Calculations on AgCN (R3m) (+0.5% biaxial strain in the (11-20) plane) with GW (G0W0@PBEsol) yield a calculated lowest direct band-gap energy E_dir of 6.021 eV.